First-principles data

tetragonal BaAg2O2 in I41/amd, No. 141 | HSE06 | calculated smallest direct band-gap energy E_g,dir: 3.07 eV | calculated fundamental gap including spin–orbit effects: 2.97 eV